Calculated properties

Calculations on MnFe2Pb3 (Cmmm) with PBEsol yield a compression modulus of 81 GPa.
Calculations on La4RhCu3 (Pmm2) with r2SCAN yield a density of states within about 0.2 eV of the Fermi energy of 0.865 states/eV per atom, a Voigt–Reuss–Hill shear modulus of 10.59 GPa, a Young's modulus E in the Hill approximation of 29.87 GPa, a VRH Poisson's ratio of 0.410, a longitudinal wave speed cL in a polycrystal of 3.125 km s⁻¹ and a polycrystalline shear wave velocity of 1.220 km s⁻¹.